Simulation summary

Ba2TaVN6 in Amm2 by PBEsol -> average volume per atom 16.3 Å³ per atom
Ag2HgBr2I2 in P1, (010) biaxial strain, ε = +1.5% by PET-OMat-S (machine-learned potential) -> average volume per atom 37.7 Å³ per atom
ordered In0.5Ga0.5As in Cm by HISS -> average volume per atom 25.1 Å³ per atom
Ca2Au2PSb in P3m1, under 4 GPa pressure by PBEsol -> average volume per atom 20.8 Å³ per atom